First-principles data

pristine Mo(110), surface Mo atom (bonded to 10 Mo, and to Si of the adsorbate; 0.1 Å above the adsorbate-free surface's top heavy atom) beside the adsorbed product of the step SiH3(NiPr2) → SiH3* + NiPr2*, adsorption density 0.89 nm⁻²; RPBE ΔSCF on r2SCAN+rVV10 geometries (remark: its lab check passed, but had no case like this; the product may have lower forms); Mo 3d5/2 XPS peak position on a Fermi-referenced binding-energy scale calibrated with one measured line: 227.65 eV; ΔBE(Mo 3d5/2) vs. the substrate peak: -0.24 eV